First-principles data

With r²SCAN+U, we obtain for groatite (NaCaMn2(HPO4)2(PO4)) a Vzz(Na) of -1.15 ×10²¹ V/m², an asymmetry parameter of the electric field gradient at Na of 0.26, an abs(CQ) for Na of 2.88 MHz, a highest nuclear quadrupole resonance frequency of sodium of 1.46 MHz, a Vzz(Ca) of -2.32 ×10²¹ V/m² and an asymmetry parameter of the electric field gradient at Ca of 0.05.